## gaseous SMe, name: methanethiyl radical
ωB97X-D3(BJ) results
Hirshfeld group charge of CH₃: 0.04 e
Hirshfeld charge on S: -0.04 e
Hirshfeld spin population on the CH₃ group: 0.10
Hirshfeld spin population ρ_spin(S): 0.90

## gas-phase oxidative addition Ru(acac)2(CO) + SiH4 → RuH(SiH3)(acac)2(CO), acac: acetylacetonate
ωB97M-V//ωB97X-D3(BJ) results
remark: this method missed its lab check on transition metals' reaction enthalpies; a species has a lower, rearranged form
ΔH of reaction at 298 K: -1.0 kJ/mol
Gibbs free energy of reaction at 100 °C and 1 bar: 53.7 kJ/mol
Gibbs free energy of reaction at 200 °C and 1 bar: 68.3 kJ/mol
Gibbs free energy of reaction at 300 °C and 1 bar: 82.7 kJ/mol
Gibbs free energy of reaction at 400 °C and 1 bar: 97.0 kJ/mol

## TiB (#62)
HSE06 results
remark: not checked against measurements
S_F, summed over both spins: 28.5 Å⁻²
average Fermi velocity: 5.50 ×10⁵ m/s
Fermi-level DOS per atom: 0.347 states/(eV atom)

## clean Mo(110) surface, Mo atom (in C12H11Mo; bonded to H and 9 C, and to 3 Mo of the surface) of reacted Mo(C6H6)2 (split into C12H11Mo (on Mo) and H (on Mo)), 0.89 nm⁻² coverage
r²SCAN ΔSCF on r²SCAN+rVV10 geometries results
remark: its lab check passed, but had no case like this; other products may be lower; less sure for a transition metal in a compound
molybdenum 3d5/2 electron binding energy below the Fermi level after calibration against a single experimental peak: 227.93 eV
Mo 3d5/2 CLS relative to the substrate component: 0.04 eV
initial-state contribution to the Mo 3d5/2 core-level shift relative to the substrate peak: 0.05 eV
relaxation contribution to the Mo 3d5/2 chemical shift with respect to the substrate peak: -0.01 eV

## O vacancy near the interface of monoclinic-phase HfO₂(001) on an amorphous SiO₂ layer, 2.0 Å into the amorphous SiO2 from interface 1, at a site bonded to 2 Si, Fermi level at the VBM of monoclinic HfO2, against O2 molecules
r2SCAN results
remark: one site in one model; a nearby site is lower; a lower state of another sort isn't counted; not checked against measurements
formation energy of the defect with charge q = 0: 5.64 eV

## amorphous InGaZnO4 (cooled at 270 K/ps), O atom (bonded to 2 In and 1 Ga; 3.87 Å from the defect) at an O vacancy holding one H (charge -1; as H on metal; the missing O was bonded to 2 In, 1 Ga and 1 Zn; nearest metals In at 1.9 Å, Ga at 1.9 Å, Zn at 2.0 Å, In at 2.7 Å and Ga at 3.6 Å)
HSE06 on r²SCAN geometries results
remark: such values missed their lab check; a learned potential made the glass; it may ionize in a larger cell; metals trap two of the electrons, and in HSE06 such forms are almost never as stable as charge +1
¹⁷O quadrupolar coupling constant C_Q: 4.16 MHz

## amorphous Si₃N₄ bearing 4.3 NH₂ groups and 4.3 NH groups per square nanometer, N atom (bonded to 2 C and Zr; one of 3 alike) of intact adsorbed Zr(NMe2)4, 0.86 nm⁻² coverage
HSE06 ΔSCF on r²SCAN+rVV10 geometries results
remark: not checked against measurements; one small patch, and a learned potential made the glass; the surface is metastable, as it has a lower form; partly dissociated, with a bond stretched by over 18%; a bond of the surface opens
change in N 1s binding energy from that of N bonded to 2 C and Zr in tetrakis(dimethylamino)zirconium vapour: -0.64 eV

## Ru(0001), with a quarter layer of O in hcp hollows (2×2), N atom (bonded to N and C, and to Ru of the surface) of intact adsorbed benzotriazole, coverage 0.99 per nm²
RPBE ΔSCF on r²SCAN+rVV10 geometries results
remark: not checked against measurements
core-level N 1s binding-energy shift (relative to N bonded to N and C in gaseous benzotriazole, after adding the adsorbate-free surface's work function): -0.97 eV

## anatase (TiO₂), Auᵢ, optimal growth conditions for doping, Au at 0 eV on a chemical-potential scale where the pure element is 0
r²SCAN with HSE06 band edges results
remark: a lower state may be missing; not checked against measurements
ΔE_f(q = +3) with the Fermi energy at the VBM: -3.64 eV
ΔE_f(q = +2) with the Fermi energy at the VBM: -1.16 eV
ΔE_f(q = +1) with the Fermi energy at the VBM: 1.09 eV

## Al(CH₃)F* → Al(CH₃)* + F* on the Al-terminated Al₃Ti(110) surface
optB88-vdW//rev-vdW-DF2 results
remark: the same calculation in rev-vdW-DF2 missed its lab check
energy barrier for the surface reaction from the adsorbed initial state: 0.52 eV

## wurtzite ZnO (P63mc), Mn on Zn's site, charge +1, spin 2, about Cs symmetry, nucleus: Zn with 4 O at 1.95 to 2.02 Å, 3.26 Å from the atom with the most spin, mean of 2 alike
HSE06 results
remark: the isotropic part lacks core polarization
isotropic part of the zinc-67 hyperfine coupling: 1.69 MHz
b(⁶⁷Zn) (hyperfine convention A∥ = a + 2b): 0.20 MHz

## non-crystalline Ta₂O₅ with 4.7 surface OH groups per square nanometer, reaction C5H13O3Si* + H* → C5H14O3Si at a full inhibitor layer of trimethoxy(propyl)silane (bound by Si(nPr)(OMe)3 + H* → SiC5H13O2* + CH4O; 1.6 per nm²), A = 1.27 nm² per cell
transition-state theory on ωB97M-V//r²SCAN+rVV10 results
remark: r2SCAN+rVV10 missed its lab check on layers' densities and losses; a higher saddle may lie on the way; one patch of a glass that a learned potential made; other bonds change too; the loss may only thin the layer; the slab has a lower form
base-10 logarithm of the per-site net rate in s⁻¹ at 150 °C, assuming no competing reactions: -7.8
base-10 logarithm of the per-site net rate in s⁻¹ at 250 °C, assuming no competing reactions: -2.3
base-10 logarithm of the per-site net rate in s⁻¹ at 350 °C, assuming no competing reactions: 0.9
base-10 logarithm of the per-site net rate in s⁻¹ at 450 °C, assuming no competing reactions: 2.5

## amorphous SiBCN with 8% H (modelled as Si28B24N54C8H10), one HF molecule
transition-state theory on PBE0-D3(BJ) on r²SCAN+rVV10 geometries results
remark: not checked against measurements; the glass is a bond-switching model; for the intact gas, which may also react with the glass; may be too low, as a cell with no path isn't counted; uncertain by an order of magnitude or more; a real film may be far more permeable; in some cells the gas reacts beyond the saddle
log10 P (P in mol m⁻¹ s⁻¹ Pa⁻¹, dilute gas, 200 °C, median of 3 cells): -14.1
log10 P (P in mol m⁻¹ s⁻¹ Pa⁻¹, dilute gas, 400 °C, median of 3 cells): -14.2

## gaseous CdF2⁻, doublet, anion of: cadmium difluoride
ωB97X-D3(BJ) results
ω_harm (mode 1 of 3, numbered by increasing wavenumber): 106 1/cm
ω_harm (mode 2 of 3, numbered by increasing wavenumber): 395 1/cm
ω_harm (mode 3 of 3, numbered by increasing wavenumber): 398 1/cm

## vacancy-compensated Sc-doped ZrO₂ in the antipolar Pbca structure, 6.25% Sc on cation sites, 1.56% V_O on O sites, -1% biaxial strain relative to the polar phase's (111) plane, lowest-energy orientation for this phase, one Zr₃₀Sc₂O₆₃ SQS cell
HSE06 on r²SCAN+rVV10 geometries results
remark: not checked against measurements
calculated band-gap energy (counting any defect levels): 4.94 eV

## a free-standing (010) film of 2 cation layers cut from polar orthorhombic (Pca21) Hf0.5Zr0.5O2, polar axis c, Hf and Zr in alternate planes, bare
LDA on r²SCAN+rVV10 geometries results
remark: not checked against measurements; the film left that phase as it relaxed, and what it became depends on the search
surface excess energy per unit area relative to the parent crystal, averaged over both sides: 1.805 J m-2
energy above the bulk monoclinic (P21/c) polymorph: 1539.5 meV per cation
abs(E_vac(top face) − E_vac(bottom face)): 0.00 eV

## Ti + Kr system (two neutral atoms in free space), most stable electronic state found within the spin-unrestricted approach
scalar-relativistic PBE0 results
remark: unlike r2SCAN's
number of spin-up minus spin-down electrons with the atoms 1.2 Å apart: 2
number of spin-up minus spin-down electrons with the atoms 1.3 Å apart: 2
number of spin-up minus spin-down electrons with the atoms 1.4 Å apart: 2
number of spin-up minus spin-down electrons with the atoms 2 Å apart: 2

## bcc W(110) / C2/m CuAl(010) junction, layers listed bottom to top, 19:2 commensurate supercell, up to 0.4% strain, close-packed directions misaligned by 2° between successive crystals
r²SCAN + Landauer transport results
remark: this method missed its lab check on sharp joins of pure metals; an idealized interface
RA product: 2.90 fΩ m²
mean electron reflection probability for incidence from the lower W: 71.1 %
R̄ (incident from the upper CuAl): 63.2 %
Landauer–Büttiker conductance per unit area: 0.2314 ×10¹⁵ S/m²

## gaseous SnCl(OH)3, name: chlorotrihydroxotin
r²SCAN-D4//ωB97X-D3(BJ) results
remark: not checked against measurements
ionization energy without geometry relaxation: 10.82 eV
adiabatic ionization potential: 10.36 eV
EA_vert: 0.51 eV
adiabatic electron affinity E_ea: 1.74 eV
vertical detachment energy of the anion: 3.18 eV

## gas-phase dissociation GeMe(NH2)2 → GeMe(NH2) + NH2
CCSD(T)//ωB97X-D3(BJ) results
remark: not checked against measurements
D_0: 1.87 eV

## bare CoSi2(111), ending in a Si-Co-Si trilayer, C atom (in CH3; bonded to 3 H, and to Si of the surface) of reacted AlMe2Cl (split into CH3AlCl (on Co and Si) and CH3 (on Si)), coverage 0.91 per nm²
RPBE ΔSCF on r²SCAN+rVV10 geometries results
remark: not checked against measurements; other products may be lower
vacuum-referenced C 1s BE shift (adsorbate-free substrate's work function added) from the vapor-phase Me2AlCl value for C with bonds to 3 H and Al: -1.52 eV

## (101) face of α-cristobalite (SiO₂) bearing 4.9 single silanols (≡Si–OH) per square nanometre, reaction O-H* + SiH3(NiPr2) → O-SiH2(NiPr2)* + H2 (first ligand exchange), in-plane supercell area of 1.63 nm²
transition-state theory on rev-vdW-DF2//r²SCAN+rVV10 results
remark: r2SCAN+rVV10 missed its lab check on barriers
lg(k/s⁻¹) for passage over the barrier from the adsorbed state at 100 °C: -7.3
lg(k/s⁻¹) for passage over the barrier from the adsorbed state at 200 °C: -3.3
lg(k/s⁻¹) for passage over the barrier from the adsorbed state at 300 °C: -0.6
lg(k/s⁻¹) for passage over the barrier from the adsorbed state at 400 °C: 1.2

## zinc-blende GaAs (F-43m), Mg migration by the interstitial mechanism, path: the lowest for long-range travel, charge +2
r2SCAN results
remark: a rival form or path lies close; this method missed its lab check
volume of migration, defined as +∂E_m/∂p: 3.6 Å3
slope of migration energy vs. tensile biaxial strain in the (001) plane: -19 meV/%
minimum strain derivative of the migration barrier over orientations, uniaxial stress along [110] (tensile strain positive): -25 meV/%
maximum strain derivative of the migration barrier over orientations, uniaxial stress along [110] (tensile strain positive): 7 meV/%

## adsorbate-free Ge-terminated Si(001) surface with 2×1 periodicity, reaction Ge2H6(g) → GeH3* + GeH3* (dissociative adsorption; the two halves go to facing atoms of two dimer rows) at whichever two nearby dimer atoms give the lowest path (bare Ge and bare Ge), A = 2.36 nm² per surface cell
HSE06-D3(BJ)//r²SCAN+rVV10 results
remark: not checked against measurements
E_ads before reaction (negative = bound): -0.81 eV
product energy referenced to the separated reactants: -1.65 eV
product energy referenced to the separated reactants, at the energetically preferred site found: -2.21 eV